Simulation summary

compound & case & method & remark & lower bound on log10 of the ratio of uptake rates, Cu(111) to HfO2, at 250 °C & upper limit of the log10 uptake-rate ratio Cu(111)/HfO2 at 250 °C \\
\hline
pair of bare Cu(111) and, as its reference, amorphous HfO2 with 6.7 OH/nm² & initial uptake of tetrakis(tert-butoxo)hafnium after the inhibitor (dimethylamino)trimethylsilane (100 Pa; a full layer wherever it stays), precursor at 10 Pa & transition-state theory on rev-vdW-DF2//r²SCAN+rVV10 (no better than guessing on published processes) & this method missed its lab check on sticking probabilities; first steps on ideal surfaces, not a film's selectivity; one patch of a glass that a learned potential made; the limits are for a further step that takes 1 s or no time; this approach missed its lab check on selectivity; uptake on HfO2 is rough & 10.7 & 13.7 \\